Computed values

Formula & System & Method & Remark & Electron affinity (EA) [eV] \\
\hline
Sb2 Se1 Te2 & 2D sheet & DFT (LDA) & doubtful & 4.1 \\
SnS2 & sheet & PBE+D3(BJ) & - & 5.2 \\
As1 Sb1 Se2 Te1 & 2D sheet, parallel-stacked bilayer, Se on top of As & HSE06@PBE & doubtful & 4.5 \\
InSe & sheet & PBE+D3(BJ) & - & 4.4 \\
molybdenum sulfide MoS2 & 2D sheet, bilayer, one layer rotated by 180°, S directly above S & hybrid DFT (HSE06) & - & 4.0 \\
In2 S1 Se1 & 2D sheet, bilayer, one layer rotated by 180°, Se directly above In & PBE+D3(BJ) & doubtful & 4.8 \\
indium telluride InTe & 2D sheet, two monolayers in the same orientation, tellurium above tellurium & DFT (LDA) & - & 4.1 \\
Sb2 Sn1 Te4 & 2D sheet, bilayer, one layer rotated by 180°, Te directly above Sb & DFT (LDA) & doubtful & 4.6 \\
C1 Ge1 & 2D sheet & SCAN & - & 2.8 \\
Br1 Ge1 I1 & 2D sheet & rev-vdW-DF2 & doubtful & 4.3 \\
S1 Se1 Sn1 & 2D sheet, bilayer, one layer rotated by 180°, Se directly above Se & r²SCAN+D3(BJ) & doubtful & 5.5 \\
GaS & sheet, two layers, turned 180°, S over Ga & r²SCAN+D3(BJ) & - & 3.8 \\
Pt1 S1 Se1 & 2D sheet, two monolayers in the same orientation, sulfur above sulfur & PBE+D3(BJ) & doubtful & 4.3 \\
PbSb2Te4 & sheet, two layers, parallel, Te over Te & rev-vdW-DF2 & - & 4.5 \\
Se1 Te1 W1 & 2D sheet, bilayer, one layer rotated by 180°, Te directly above Se & SCAN & doubtful & 4.7 \\
SnSe2 & sheet, two layers, parallel, Se over Se & r²SCAN+D3(BJ) & - & 5.3 \\